DFT results

formula, space group, case, functional, remark, energy of substitution [eV]
hexagonal La3Pt2In3, P-62m, "calcium-on-lanthanum substitution (Ca(La)), on 1 of 9 sublattice sites", PBEsol, -, 0.46
trigonal Ta5NbAs3P3, P3m1, "boron-on-phosphorus substitution (B(P)) (site 1 of 3), on 1 of 9 sublattice sites", PBEsol, -, 2.55
orthorhombic Ga2GeO5, Pnnm, "sulfur-on-oxygen substitution (S(O)) (site 2 of 4), on 1 of 20 sublattice sites", r2SCAN, -, 3.40
C15 ZrCo2, -, "yttrium-on-zirconium substitution (Y(Zr)), on 1 of 8 sublattice sites", TM, doubtful: it includes the strain energy of another functional's geometry, 0.75
SrCuZn3, C2/c, "K substituting for Sr, 1 in 6", MACE-MPA-0 (machine-learned potential), -, 1.43
NbMoSn4, I4/mcm, "Pb substituting for Sn, 1 in 16", HSE06, -, 0.57
monoclinic Ca2HfZrSb4, P2/m, "arsenic-on-antimony substitution (As(Sb)) (next to 3 Ca, 1 Hf and 2 Zr), on 1 of 16 sublattice sites", PET-OMat-S (machine-learned potential), -, -0.68
corundum-type titanium(III) oxide, R-3c, "copper-on-titanium substitution (Cu(Ti)), on 1 of 16 sublattice sites", r2SCAN+D3(BJ), -, 3.77
ilmenite-type ZnGeO3, R-3, "Ta substituting for Zn, 1 in 8", MS-PBEl, doubtful: it includes the strain energy of another functional's geometry, 0.82
monoclinic Sn3Ge2, C2, "arsenic-on-tin substitution (As(Sn)) (site 1 of 6), on 1 of 18 sublattice sites", r2SCAN, -, 0.24
GaAl5, P-3m1, "Ge substituting for Ga, 1 in 4", PBEsol, -, 0.26
triclinic Hf2Zr2S3Se5, P1, "phosphorus-on-selenium substitution (P(Se)) (site 4 of 5), on 1 of 10 sublattice sites", HSE06+D3(BJ), -, 2.38